First-principles data

When P on Ga's site in zinc-blende GaAs in F-43m (charge +1, spin 1/2, about C3v symmetry, nucleus: As with 1 P at 2.42 Å and 3 Ga at 2.50 Å, 3.96 Å from the atom with the most spin) is calculated with PBEsol on HSE06 geometries (remark: rough, as it's sensitive to the k-mesh; the isotropic part lacks core polarization; in a test radical the isotropic part was over 25% off the all-electron value), the ⁷⁵As isotropic hfcc is 34.0 MHz and the ⁷⁵As anisotropic hyperfine constant b (A∥ = a + 2b) is 22.9 MHz.